Computed values

We ran BLYP on the (001) surface of V3Cu2 (I4/mmm) (20.6 Å film) and found that its work function is 3.89 eV. We ran r²SCAN on a film, in (001) orientation, of Ga<sub>2</sub>Zn<sub>2</sub>Au<sub>5</sub> (about 10 Å thick (on the ordered crystal's own axes)) and found that its work function is 4.37 eV.